Calculated properties

| Compound | Symmetry | Case | Method | Calculated widest gap near the Fermi level [eV] | Calculated gap between filled and empty levels [eV] |
|---|---|---|---|---|---|
| zirconium orthogermanate (ZrGeO4) | C2/c | tin-for-zirconium substitution, site fraction 1/4 | TPSS | 3.064 | 3.064 |
| Sn2BiTaO6 | R3 | - | evGW0@r2SCAN | 3.496 | 3.496 |